DFT results

Within r2SCAN, InNi9Sb2 (P4/mmm, no. 123) is found to have an electronic density of states near the Fermi level (within about 0.4 eV) of 0.649 states/eV per atom.

Within TPSS, Al2NiO8Pt (Pmmm, no. 47) is found to have an electronic density of states near the Fermi level (within about 0.4 eV) of 0.522 states/eV per atom.

Within HSEsol, Ir-site Ru (Ru_{Ir}) (next to 6 Ir, 4 Mg and 4 Zr) in Ir3MgZr2 (P4/mmm, no. 123) (1 in every 12 substituted) is found to have an electronic density of states near the Fermi level (within about 0.4 eV) of 0.334 states/eV per atom.

Te-site Br (Br_{Te}) in 1T-PdTe2 (1 in every 18 substituted) was studied in r2SCAN, where its electronic density of states near the Fermi level (within about 0.4 eV) equals 0.453 states/eV per atom.